{"compound": "KRb3AuICl2", "space_group": "Pm", "method": "DFT-LDA", "remark": "doubtful: it includes the strain energy of another functional's geometry", "ΔEf [eV atom⁻¹]": -1.46}